Al<sub>3</sub>NP<sub>2</sub> [P-4m2, #115], -1.5% uniaxial strain along [001] / HSE / calculated lowest direct band-gap energy E<sub>dir</sub> 1.286 eV
paramontroseite VO2 [Pnma], +2% biaxial strain in the (001) plane, other dimensions held / DFT-LDA / magnetic moment per atom 0.3 μ_B/atom
B<sub>3</sub>N<sub>2</sub>P [Imm2, #44], +3.6% biaxial strain in the (100) plane, other dimensions held / GGA-PBEsol / lowest q = 0 optical phonon frequency ν<sub>opt</sub> (minus sign if imaginary) 362.8 1/cm
HfTiCN [Pmn2<sub>1</sub>, #31] / BEEF-vdW / mean density of states in a window of roughly ±0.2 eV centred on E<sub>F</sub> 0.303 states/eV per atom
In<sub>3</sub>AlO<sub>6</sub> [R-3, #148] / r2SCAN+D3(BJ) / atomic volume 12 Å³ per atom
Cu<sub>2</sub>BrI [P4<sub>2</sub>cm, #101] / rVV10 (remark: without LO-TO splitting) / highest Γ-point phonon frequency 288 1/cm
NaAlPo2 [I4/mcm] / DFT-LDA / calculated energy gap 0.7 eV
HfSnPt<sub>2</sub>Se<sub>8</sub> [P2/m, #10], +2.4% uniaxial strain along [100] / r2SCAN+D3(BJ) (remark: without LO-TO splitting) / highest Γ-point phonon frequency 236 1/cm